First-principles data

Compound & Symmetry & Case & Method & Remark & Result \\
\hline
alpha-quartz SiO2(0001) bearing 9.7 geminal silanol groups per square nanometer & - & surface O atom (bonded to 2 Si, and to C of the adsorbate; 1.4 Å below the adsorbate-free surface's top heavy atom) beside intact adsorbed CH2, coverage 0.70 per nm² & r²SCAN on r²SCAN+rVV10 geometries & at best metastable, as a reacted form is lower & ground-state Bader charge of O -1.45 e; final-state Bader charge of O, including the core-hole charge -0.86 e \\
EtOH adsorbed on β-Si3N4(0001) with 6.0 Si-H and 6.0 NH per nm² & - & coverage 0.67 per nm², intact & r²SCAN+rVV10 & - & shortest H-bond distance r(H···O), surface N-H donor 2.07 Å; largest O-H bond length change upon adsorption 0.013 Å \\
amorphous Ga-Zn-O with Ga:Zn = 5:1 & - & Zn atom (neighbours O at 1.89, 1.93 and 1.98 Å; H at 1.74 Å; nearest metal Ga at 2.93 Å; 1.74 Å from the defect) at an O vacancy holding one H (charge 0; as H on metal; the missing O was bonded to 2 Ga and 1 Zn; nearest metals Ga at 1.8 Å, Zn at 2.0 Å, Ga at 2.2 Å, Ga at 2.6 Å and Ga at 2.8 Å) & HSE06 on r²SCAN geometries & a learned potential made the glass; it may ionize in a larger cell; this form is never the stable one in HSE06 & l = 0 component of the spin population in the atom's PAW augmentation sphere 0.011 electrons; p contribution to the atom's net spin in its projector augmented-wave (PAW) sphere 0.016 electrons; d-orbital spin population in the atom's PAW sphere 0.005 electrons \\
zinc blende silicon carbide & - & rhodium replacing silicon, net spin 0 μB at charge +1 and 1 μB at charge 0 & DFT (r2SCAN) & such values missed their lab check & E(q = +1, R_eq of q = 0) − E(q = +1, R_eq of q = +1) 0.27 eV; Huang–Rhys factor for lattice relaxation after the charge-state change 0 → +1, evaluated in charge state +1 3.9; energy of the effective phonon mode at charge +1, 1D configuration coordinate for the +1/0 transition 59 meV; E(q = 0, R_eq of q = +1) − E(q = 0, R_eq of q = 0) 0.26 eV; Huang–Rhys factor for lattice relaxation after the charge-state change +1 → 0, evaluated in charge state 0 3.7; energy of the effective phonon mode at charge 0, 1D configuration coordinate for the +1/0 transition 60 meV \\
amorphous Ga-Zn oxide (Ga:Zn = 2:1) & - & O atom (bonded to 2 Ga and 1 Zn; 3.20 Å from the defect) (the lower in coupling of 2 such) at an O vacancy (charge +2; the missing O was bonded to 3 Ga; nearest metals Ga at 1.9 Å, Ga at 1.9 Å, Ga at 2.1 Å, Ga at 3.2 Å and Zn at 3.5 Å) & LAK on r²SCAN geometries & such values missed their lab check; a learned potential made the glass; includes a lasting rearrangement of the glass; the sign means little, as η is near 1 & ¹⁷O quadrupole coupling C_Q (eQV_zz/h) -5.19 MHz \\
decomposition of adsorbed Rh(CH2CHCH2)2(CH2CHCH) to adsorbed Rh(CH2CHCH2)2 and adsorbed CH2CHCH on the Rh(100) surface & - & - & r²SCAN+rVV10//rev-vdW-DF2 & this method puts whole depositions too far uphill; a bond is so stretched that an adsorbate may be little more than its pieces & ΔE_r (each adsorbed species calculated separately) -0.47 eV \\
copper dialuminide & I4/mcm & manganese replacing copper, θ phase structure, 96-site supercell & DFT (r2SCAN) & not checked against measurements & site-preference energy vs. Mn_Al, Al-rich limit 0.20 eV \\
baddeleyite-type hafnium oxide & - & nitrogen replacing oxygen neighboring nitrogen replacing oxygen, on the O site with 4 Hf neighbours at a mean 2.20 Å and the O site with 4 Hf neighbours at a mean 2.20 Å, net spin 1 μB at charge -1 and 0 μB at charge -2, in a metastable form at charge -2 & hybrid DFT (HSE06) & one charge is never the lowest (negative U); the pair isn't bound at some charges; the host also self-traps holes; such values missed their lab check & emission linewidth at 0 K for hole capture by the -2 charge state 0.47 eV \\
rhombohedral lanthanum aluminate & R-3c & aluminum-site vacancy neighboring an oxygen-site vacancy, charge -3, atom: Al with 5 O at 1.91 to 1.92 Å, 1.9 Å from the defect & r²SCAN ΔSCF & such values missed their lab check, which had only other elements & ΔBE(Al 2p) vs. defect-free bulk -1.11 eV; Al 2p BE shift due to initial-state effects, relative to the perfect lattice -0.44 eV; final-state contribution to the Al 2p core-level shift relative to the perfect crystal -0.67 eV \\
amorphous In-Ga-O with In:Ga = 3:1 & - & O atom (bonded to 2 In and 1 Ga; 3.39 Å from the defect) at interstitial H (charge +1; as a hydroxyl; nearest metals In at 2.7 Å, In at 2.7 Å, In at 2.8 Å, Ga at 3.1 Å and In at 3.5 Å) & LAK on r²SCAN geometries & such values missed their lab check; a learned potential made the glass & ¹⁷O quadrupole coupling C_Q (eQV_zz/h) 5.05 MHz \\
gaseous BCl2(NC4H8) & - & name: dichloro(pyrrolidino)borane & G0W0@ωB97X-D3(BJ)//ωB97X-D3(BJ) & - & electron binding energy of occupied level 7, numbered downward from the highest with degenerate levels taken together 12.8 eV; electron binding energy of occupied level 8, numbered downward from the highest with degenerate levels taken together 13.4 eV; electron binding energy of occupied level 9, numbered downward from the highest with degenerate levels taken together 13.9 eV; electron binding energy of occupied level 10, numbered downward from the highest with degenerate levels taken together 14.5 eV; electron binding energy of occupied level 11, numbered downward from the highest with degenerate levels taken together 15.1 eV; electron binding energy of occupied level 12, numbered downward from the highest with degenerate levels taken together 15.2 eV \\
bare rutile GeO2(110) & - & ordered monolayer of the alcohol C12H26O (R-OH → RO* + H*, R = dodecyl, H* on a surface anion), 3.74 molecules per nm², 2 per cell & rev-vdW-DF2 & this kind of calculation missed its lab check; sensitive to the slab's thickness; such tilts were far too large; protons moved, so the layer isn't quite the equation's product & average inclination of the tails to the substrate normal 48 ° \\
O interstitial near the amorphous HfO2/amorphous In2O3 interface & - & 2.5 Å into the amorphous HfO2 from interface 1, bonded to 2 Hf + 1 O at charge +2, bonded to 3 Hf at charge -2 & hybrid DFT (HSE06) & one site in one model; a metastable level; its depth differs with its charge; this method missed its lab check & +2/+1 trap level above the valence band edge of amorphous In2O3 1.51 eV; E_c − E(+2/+1), amorphous In2O3 0.53 eV; +2/+1 trap level above the valence band edge of amorphous HfO2 1.79 eV; E_c − E(+2/+1), amorphous HfO2 3.77 eV \\
gas-phase proton-transfer reaction GeCl3OH + H2O → GeCl2(OH)2 + HCl & - & - & transition-state theory with Eckart tunneling on ωB97M-V//ωB97X-D3(BJ) & this method missed its lab check on rates & log10 of the fraction of collisions leading to reaction at 100 °C (high-pressure limit) -14.9; log10 of the fraction of collisions leading to reaction at 200 °C (high-pressure limit) -12.9; log10 of the fraction of collisions leading to reaction at 300 °C (high-pressure limit) -11.5; log10 of the fraction of collisions leading to reaction at 400 °C (high-pressure limit) -10.5 \\
elementary step (CH3)3CNH2* → (CH3)3CNH* + H* on EtCp-covered Mo(110) (2.3 EtCp nm⁻²) & - & 1.75 nm² cell & rev-vdW-DF2 & this method missed its lab check on clean surfaces' barriers; the clean surface's cell may differ in width & E_TS(covered) − E_TS(clean), both relative to the gas phase 0.66 eV \\
bare (100) surface of TiN & - & ordered monolayer of the phosphonic acid C6H2F5O3P (R-PO(OH)2 → RPO3H* + ½ H2, R = pentafluorophenyl), 3.2 molecules per nm², 2 per cell & r²SCAN+rVV10 on rev-vdW-DF2 geometries & not checked against measurements & reaction energy per molecule relative to the uncoated surface and gas-phase molecules (negative = favorable) -3.85 eV; WF of the uncoated surface 2.79 eV \\